Calculated properties

[GGA-PBE] TaNb2N3 (R32, rhombohedral): energy of mixing from TaN and NbN in the P-6m2 structure = -3.055 meV/atom